Simulation summary

[DFT (PBE)] orthorhombic platinum monogermanide, (001) face, 6.1 Å slab: specific surface energy = 1.03 J/m²
[DFT (PBE)] tetragonal aluminum gallium arsenide (AlGaAs2) in P-4m2, (100) face, 10.2 Å slab: specific surface energy = 0.64 J/m²
[DFT (PBEsol)] monoclinic lithium copper oxide (LiCuO2) in C2/m, (100) face, 5.0 Å slab: specific surface energy = 0.24 J/m²
[DFT-LDA] orthorhombic hafnium titanium silicide (HfTiSi4) in Amm2, (010) face, 7.2 Å slab (remark: doubtful: it includes the strain energy of another functional's geometry): specific surface energy = 2.37 J/m²
[DFT (PBEsol)] NiAs-type chromium monoantimonide, (11-20) face, 4.0 Å slab (remark: doubtful: it includes the strain energy of another functional's geometry): specific surface energy = 0.96 J/m²
[DFT-LDA] trigonal GaTlPAs in P3m1, (11-20) face, 10.2 Å slab (remark: doubtful: it includes the strain energy of another functional's geometry): specific surface energy = 0.48 J/m²
[BLYP] orthorhombic WP2 (tungsten diphosphide) in Cmc2_1, (010) face, 5.6 Å slab: specific surface energy = 0.90 J/m²
[DFT (PBEsol)] tetragonal FePtGa2 intermetallic in P4/mmm, (110) face, 4.2 Å slab (remark: doubtful): specific surface energy = 1.52 J/m²
[EAM (force field)] monoclinic FeNi2 intermetallic in P2/m, (001) face, 12.1 Å slab: specific surface energy = 1.72 J/m²
[RPBE] CdO in Fm-3m, (001) surface, 11.8 Å film: specific surface energy = 0.54 J/m²; vs experiment: CdO (Fm-3m): mean surface energy 0.5 J/m² (rough surface enthalpy from heat of dissolution of powder, heat of solution calorimetry)
[PET-MAD-S 1.6 (machine-learned potential)] monoclinic B4N3P in Cm, (010) face, 6.8 Å slab: specific surface energy = 0.55 J/m²
[DFT (PBE)] fluorite cadmium difluoride, (111) face, 9.5 Å slab: specific surface energy = 0.32 J/m²
[SevenNet-0 (machine-learned potential)] Zn2SiO4 in I-42d, (110) surface, 5.0 Å film: specific surface energy = 0.66 J/m²
[DFT (PBEsol)] NaCl-type stannous selenide, (001) face, 12.1 Å slab (remark: doubtful: it includes the strain energy of another functional's geometry): specific surface energy = 0.23 J/m²
[DFT (PBEsol)] tetragonal W4Ag intermetallic in I4/mmm, (110) face, 9.1 Å slab: specific surface energy = 2.51 J/m²
[PET-OMAD-S (machine-learned potential)] orthorhombic rubidium selenide (Rb2Se3) in Cmc2_1, (110) face, 18.7 Å slab: specific surface energy = 0.17 J/m²
[optB86b-vdW] cubic zirconium(IV) carbide, (110) face, 8.3 Å slab (remark: doubtful: it includes the strain energy of another functional's geometry): specific surface energy = 3.60 J/m²; vs experiment: ZrC (Fm-3m): mean surface energy 0.9 J/m²
[DFT (PBE)] orthorhombic yttrium indium nitride (YIn2N3) in Immm, (001) face, 10.0 Å slab: specific surface energy = 1.89 J/m²
[r2SCAN+rVV10] monoclinic Ni3Sn3Bi intermetallic in Cm, (010) face, 10.2 Å slab (remark: doubtful: it includes the strain energy of another functional's geometry): specific surface energy = 1.21 J/m²
[DFT-LDA] corundum-type In2O3 in R-3c, (0001) surface, 9.7 Å film: specific surface energy = 1.45 J/m²
[r2SCAN meta-GGA] tetragonal Al5As4Sb in I-4m2, (100) face, 8.2 Å slab (remark: doubtful: it includes the strain energy of another functional's geometry): specific surface energy = 0.79 J/m²
[r2SCAN meta-GGA] orthorhombic GeSc2SeTe3 in Imm2, (010) face, 8.6 Å slab (remark: doubtful: it includes the strain energy of another functional's geometry): specific surface energy = 0.32 J/m²
[r2SCAN meta-GGA] scheelite hafnium germanate, (001) face, 8.0 Å slab: specific surface energy = 1.18 J/m²
[PET-OMAD-S (machine-learned potential)] wurtzite boron monophosphide, (10-10) face, 16.5 Å slab: specific surface energy = 1.74 J/m²
[DFT (PBE)] orthorhombic VBiN2F2 in Cmmm, (010) face, 15.1 Å slab: specific surface energy = 0.16 J/m²
[DFT (PBEsol)] tetragonal RuIr intermetallic in P4/mmm, (110) face, 5.7 Å slab: specific surface energy = 3.55 J/m²
[PET-MAD-S 1.6 (machine-learned potential)] TiMo3N2 in Imm2, (010) surface, 4.2 Å film: specific surface energy = 1.89 J/m²
[PET-OMat-S (machine-learned potential)] orthorhombic iridium palladium silicide (IrPdSi2) in Pmn2_1, (010) face, 10.8 Å slab: specific surface energy = 1.89 J/m²
[DFT (PBEsol)] monoclinic YScO3 (yttrium orthoscandate) in P2_1/m, (010) face, 5.6 Å slab: specific surface energy = 1.33 J/m²
[DFT (PBEsol)] rutile chromium(IV) oxide, (001) face, 7.2 Å slab: specific surface energy = 1.79 J/m²
[LAK] trigonal ZnCdSeTe in P3m1, (11-20) face, 4.3 Å slab (remark: doubtful: it includes the strain energy of another functional's geometry): specific surface energy = 0.15 J/m²
[PET-OMat-S (machine-learned potential)] tetragonal Al2MnCu intermetallic in P4/mmm, (110) face, 8.0 Å slab: specific surface energy = 1.50 J/m²